* Ga$_{2}$SeS in Cm: HSE06+D3 calculated minimum direct band gap 2.656 eV, arithmetic mean of the Voigt and Reuss shear moduli 13.65 GPa, E$_{VRH}$ 33.13 GPa, VRH Poisson's ratio 0.214, polycrystalline P-wave velocity 2.987 km s⁻¹, transverse elastic wave velocity in the polycrystal 1.802 km s⁻¹
* TaWMo4CuIr in Pmm2, +1% biaxial strain in the (010) plane: HSE06 cell volume per atom 15.4 A^3/atom
* BaAl4O7 in C2/c: WC (remark: doubtful: it includes the strain energy of another functional's geometry) ΔE$_{f}$ -3.08 eV atom⁻¹
* Li$_{2}$Nb$_{2}$Se$_{3}$S in P3m1: r2SCAN cell volume per atom 17.7 A^3/atom